Calculated properties

## ScVPt6 in P4/mmm
r²SCAN+SOC results
magnetic anisotropy energy density: 1.72 MJ/m³
magnetic anisotropy energy (MAE): 1.3 meV per magnetic atom